With optB88-vdW, we obtain for SrGa₂P₂ [R3̄m] a frequency of the lowest Γ-point optical mode (negative values denote imaginary frequencies) of 83.09 cm^-1.
With WC, we obtain for ordered Sr₀.₅Ca₀.₅PtGa₂ [Amm2] (remark: doubtful: it includes the strain energy of another functional's geometry) a ΔHf of -0.76 eV atom⁻¹.
With CHGNet 0.3.0 (machine-learned potential), we obtain for beta-magnesium silver antimonide (+2.25% biaxial strain in the (100) plane, other dimensions held) an energy difference ΔE with respect to the unstrained lattice of 5.749 meV/atom and an average of the two in-plane principal stresses (tension taken as positive) of 1.720 GPa.
With PET-OMAD-S (machine-learned potential), we obtain for ordered Mg₀.₆Cd₀.₂Hg₀.₂Se₀.₂Te₀.₈ [Cm] a transverse acoustic velocity vT in polycrystalline form of 1.499 km s⁻¹ and a θD from elastic constants of 157.7 K.
Calculations on AuPS₂ [Cm] with HSE06+D3 yield a frequency of the lowest Γ-point optical mode (negative values denote imaginary frequencies) of 93.58 cm^-1.
With DFT (LDA), we obtain for In₅GaP₄Sb₂ [C222] a ΔHf of -0.16 eV atom⁻¹.
Calculations on Mo2RuAl9 [P312] with r2SCAN+SOC yield a N(E) within ~0.4 eV of EF of 0.369 states/eV per atom.
With DFT (PBEsol), we obtain for Na₂LaScSeS₃ [Pm] a total (electronic + ionic) dielectric constant of 18.0.